DFT results

Calculations on AgNiTiO4 [Imma, #74] with r2SCAN meta-GGA yield a magnetic moment per atom of 0.1 Bohr magnetons per atom.